Computed values

crystal & symmetry & system & functional & calculated energy gap [eV] \\
\hline
MgCd2Sc6Al3 & C2/m & on the lattice of MgCd2Sc6In3 & r2SCAN+SOC & 0.00 \\
CaAg2S2 & P-3m1, no. 164 & P = 10 GPa & GW (G0W0 from HSE06) & 2.28 \\
Rb2CaMgSb2 & P-4m2, no. 115 & uniaxial [001] strain of +1%, laterally clamped & SCAN0 & 2.62 \\
Pd3Ag2 & P4/mmm, no. 123 & +2% biaxial strain in (001), no Poisson relaxation & HSE06 hybrid DFT & 0.00 \\
Pd3Au2Sn3 & R-3m, no. 166 & - & SOGGA11 & 0.00 \\
Ge4SSe2Te & P2/m, no. 10 & - & WC & 0.00 \\
Ag3BiSe4 & C2/m, no. 12 & - & HSE06 hybrid DFT & 0.00 \\
ZrNi3Ge2Si2 & Pm, no. 6 & [010], [100] shear strain component = +1.8% & HSE06 hybrid DFT & 0.00 \\